Computed values

## bixbyite In2O3 (space group Ia-3), interstitial H, charge +1
PBEsol results
distance from H to O (the nearest O): 1.01 Å
stretching force constant between H and O (the nearest O): 31.4 eV/Å²
distance from H to O (the 2nd nearest O): 1.72 Å
stretching force constant between H and O (the 2nd nearest O): -2.0 eV/Å²
distance from H to In (the nearest In): 2.26 Å
stretching force constant between H and In (the nearest In): 3.0 eV/Å²